Simulation summary

| compound | symmetry | case | method | remark | result |
|---|---|---|---|---|---|
| wolframite-type TaGaO4 | - | - | Boltzmann equation in r2SCAN+U | - | share of the lattice thermal conductivity that is tunnelling between modes at 300 K by the Boltzmann equation in r2SCAN+U 4.83 %; ratio of the best direction's lattice thermal conductivity to the worst's at 300 K by the Boltzmann equation in r2SCAN+U 1.72; lattice thermal conductivity in its worst direction at 300 K by the Boltzmann equation in r2SCAN+U 6.91 W/(m K); mean width of the phonons, as a share of their frequency, at 300 K by the Boltzmann equation in r2SCAN+U 1.85 %; mean lattice thermal conductivity at 300 K by the Boltzmann equation in r2SCAN+U 9.56 W/(m K); mean lattice thermal conductivity in r2SCAN+U at 300 K in grains of 50 nm 5.3 W/(m K) |
| (001) In3CuP2S2 surface | P-4m2, #115 | - | r2SCAN+rVV10 | may be polar | surface energy 1.09 J/m² |
| Cd9Pd2Sr | I41/amd, #141 | - | DFT-r2SCAN | - | net magnetic moment 0.00 μB per atom |
| (11-24) ZnCaSi surface | P63/mmc, #194 | - | DFT-r2SCAN | - | surface energy 1.05 J/m² |
| VTi2O5 | C2/c, #15 | - | DFT-r2SCAN | - | formation energy -3.11 eV per atom |
| Al3CuSb2Te2 | P-4m2, #115 | temperature: 300, grain: 20, mass of: Sb, mass: 74.9 | Boltzmann equation in the hybrid HSE06, with Sb's mass set to 74.9 | - | mean lattice thermal conductivity in grains of 20 nm at 300 K by the Boltzmann equation in HSE06, with one element's mass changed 2.74 W/(m K) |
| Bi2AlIn | I-42d, #122 | - | DFT-r2SCAN | - | computed band gap 0.00 eV |
| SrCu3Sn4O12 | Im-3 | - | DFT-r2SCAN | - | distance of the first peak above the first inflection 0.4 eV |
| Mo3Ti5 | C2/m, #12 | wavelength: 555, thickness: 200 | r2SCAN, from the optical spectrum | - | plasma energy of the free electrons 3.26 eV |
| CaSrSi | Pnma, #62 | - | DFT-r2SCAN | - | lattice thermal conductivity in its best direction at 300 K by the Boltzmann equation in r2SCAN 2.58 W/(m K) |
| (11-22) Fe4LuB surface | P6/mmm, #191 | - | DFT-r2SCAN | - | surface energy 2.30 J/m² |
| NdCu4Ag | F-43m | (100) surface | DFT-r2SCAN | - | surface energy 1.40 J/m² |